Calculated properties

GeNiPt(001) surface (space group P4/nmm), non-spin-polarized; r2SCAN; work function 4.65 eV
Ba2SrPd2 (space group R-3m), (0001) surface; r2SCAN; work function 2.30 eV
LaPt(111) surface (space group Cmcm); r2SCAN; work function 2.93 eV
CaCuN(101) surface (space group P4₂/mmc); r2SCAN; work function 2.40 eV
MgSi₂Yb₂(310) surface (space group P4/mbm); r2SCAN+rVV10; work function 3.72 eV
Li₂PdSb(110) surface (space group F4̄3m); r2SCAN+rVV10; work function 4.18 eV
AcAlGe(110) surface (space group I4₁md); r2SCAN; work function 3.33 eV
LaN₂Ni₂Sr(010) surface (space group Pmn2₁), non-spin-polarized; r2SCAN; work function 1.49 eV
HfLi₂PtSb₂(001) surface (space group P4̄m2); r2SCAN+rVV10; work function 3.42 eV
AcN₂Th(101̄7) surface (space group R3̄m); PBE; work function 2.24 eV
Ba2ScRh3 (space group R-3m), (10-11) surface; r2SCAN; work function 2.11 eV
β-SiZr(111) surface; PBE; work function 4.10 eV
LiPo₂Sc₂Te₂(0001) surface (space group R3̄m); r2SCAN+rVV10; work function 6.05 eV
GeKPtRb(112̄0) surface (space group P3m1); r2SCAN+rVV10; work function 2.53 eV
BaGePt(110) surface (space group P2₁3); r2SCAN; work function 2.23 eV
MgNi₂Pr₂(110) surface (space group P4/mbm), non-spin-polarized; r2SCAN; work function 3.10 eV
AuPdSr₂(211) surface (space group Fm3̄m); r2SCAN; work function 2.42 eV
AuCa(112) surface (space group I4₁/amd); PBE; work function 3.13 eV
CrSiTa(101) surface (space group Pnma); r2SCAN; work function 4.18 eV
CuNi₅Si₂(112) surface (space group P4/mmm), non-spin-polarized; PBE; work function 5.00 eV
LiRh₃Y₂(011̄2) surface (space group R3̄m); r2SCAN; work function 3.18 eV
La₃Ni₄Si₄(001) surface (space group I4/mmm), non-spin-polarized; r2SCAN+rVV10; work function 2.54 eV
TaTc(110) surface (space group Pm3̄m); PBE; work function 4.61 eV
GaLa₃(110) surface (space group Pm3̄m); PBE; work function 2.60 eV